alpha-O [C2/m], -3% biaxial strain in the (100) plane; HSE06+D3(BJ); conduction-band effective mass 1.85 m_e
Hf2ZrTiO8 [C2/m], under biaxial strain of +1% in the (001) plane; GAM (remark: doubtful); conduction-band effective mass 1.26 m_e